Simulation summary

[LDA] defect chalcopyrite HgGa₂Se₄ in I-4: cell volume per atom = 24.8 Å³/atom
[RPBE] tetragonal calcium lead phosphide (Ca₂PbP₂) in P-4m2 (remark: doubtful: the gap is so narrow that the bands may be inverted): hole effective mass (harmonic mean over directions) = 0.390 m_e
[r2SCAN] CaCr2Si2O8 in P-3c1: net spin moment = 0.00 μB per atom
[PBE] tetragonal ruthenium oxide (RuO₂) in P4₂/mnm, +2.4% biaxial strain in (001), no Poisson relaxation: electronic DOS in a window of about ±0.2 eV centered on the Fermi energy = 0.646 states/eV per atom
[LDA] cubic Nb-Al-Bi compound Nb₆AlBi in Pm-3: electronic DOS in a window of about ±0.2 eV centered on the Fermi energy = 1.239 states/eV per atom
[PBEsol] VOCl, sheet, -1% biaxial strain in its plane: electron work function = 5.13 eV
[PBEsol] Cs2Ag2TiS4 in P42/mcm: static dielectric constant ε_0 = 8.6
[r2SCAN] monoclinic ordered HfSe₁.₂₅Te₀.₇₅ in Cm, ordered, space group Cm, 50% unlike pairs (remark: doubtful: it includes the strain energy of another functional's geometry): formation enthalpy = -1.31 eV/atom
[PBEsol] Pt5InP in P4/mmm, -0.75% biaxial strain in the (001) plane: cell volume per atom = 15.4 Å³/atom
[r²SCAN+rVV10] HgZn5Se3Te3 in P3m1: formation enthalpy = -0.55 eV/atom
[r2SCAN] GaTe, sheet, +6% uniaxial strain in its plane, at right angles to a shortest lattice vector, other dimensions held (remark: doubtful): conduction-band effective mass = 0.28 m_e
[PET-OMat-S (machine-learned potential)] PbSi4C5 in P3m1 (remark: without LO-TO splitting): highest Γ-point phonon frequency = 900 cm⁻¹
[SevenNet-0 (machine-learned potential)] trigonal SnGe₆Pb in P3m1: bulk modulus K = 40 GPa
[PET-OMAD-S (machine-learned potential)] tetragonal ordered Si₀.₅Ge₂.₅N₄ in I-4, under biaxial strain of +2% in the (001) plane: cell volume per atom = 11.2 Å³/atom
[PET-OMat-S (machine-learned potential)] trigonal ordered Sn₁.₅Ge₀.₅C in P3m1 (remark: without LO-TO splitting): highest Γ-point phonon frequency = 531 cm⁻¹
[r²SCAN+rVV10] hexagonal ordered W₀.₅Mo₀.₅S₂ in P-6m2 (remark: without LO-TO splitting): highest Γ-point phonon frequency = 472 cm⁻¹